Computed values

Within HSEsol, the (010) surface of Ca2AlGeAs (P21/m) (16.9 Å film) is found to have a computed smallest direct gap of 1.097 eV.
The (100) facet of tetragonal Sr2Ca2SbBiO (I4mm) (9.5 Å thin film) was studied in r²SCAN, where its computed smallest direct gap equals 0.272 eV.
The (010) facet of orthorhombic Cd2HgSSe2 (Cmc2_1) (3.7 Å thin film) was studied in HSE, where its computed smallest direct gap equals 2.312 eV.
Within LDA, cubic PtGeTe (P2_13) is found to have a computed smallest direct gap of 0.597 eV.
cubic Cs2TiF6 (Fm-3m) was studied in r²SCAN, where its computed smallest direct gap equals 5.687 eV.
Within HSE, a (100) film of Mg3Hf2TiN6 (about 13 Å thick (on the ordered crystal's own axes)) is found to have a computed smallest direct gap of 2.002 eV.
rhombohedral BaSrSbI (R3m) was studied in LDA, where its computed smallest direct gap equals 1.349 eV.
The (001) facet of cubic CsBH4 (F-43m) (3.6 Å thin film) was studied in HISS, where its computed smallest direct gap equals 6.850 eV.